Calculated properties

a-In-Zn-O (cation ratio In:Zn = 2:1), nearest metal to an H on metal at interstitial H (charge -1) by LAK ΔSCF on r2SCAN geometries (remark: not checked against measurements; a learned potential made the glass; some sites aren't minima in HSE06; most sites probably have a lower form) -> 1-sigma scatter of the In 3d core-electron binding energy shift (ΔCEBE) across 4 sites where the atom concerned is indium 0.18 eV
a-InGaZnO$_4$ at a low density of 5.24 g/cm³, nearest metal to an H on metal at interstitial H (charge -1) by HSE06 ΔSCF on r2SCAN geometries (remark: not checked against measurements; a learned potential made the glass; some sites include a lasting rearrangement of the glass; most sites probably have a lower form) -> 1-sigma scatter of the In 3d core-electron binding energy shift (ΔCEBE) across 10 sites where the atom concerned is indium 0.33 eV
a-In-Ga-O (cation ratio In:Ga = 1:2), metal with a share of the trapped electrons at interstitial H (charge -1; with two electrons trapped on metals) by r2SCAN ΔSCF (remark: not checked against measurements; a learned potential made the glass; some sites may ionize in a larger cell; most sites include a lasting rearrangement of the glass; most sites are probably less stable than at charge +1) -> 1-sigma scatter of the In 3d core-electron binding energy shift (ΔCEBE) across 12 sites where the atom concerned is indium 0.38 eV
amorphous In-Ga-Zn oxide (In:Ga:Zn = 2:1:3), metal with a share of the trapped electrons at interstitial H (charge -1; with two electrons trapped on metals) by r2SCAN ΔSCF (remark: not checked against measurements; a learned potential made the glass; some sites may ionize in a larger cell; most sites include a lasting rearrangement of the glass; most sites are probably less stable than at charge +1) -> 1-sigma scatter of the In 3d core-electron binding energy shift (ΔCEBE) across 6 sites where the atom concerned is indium 0.34 eV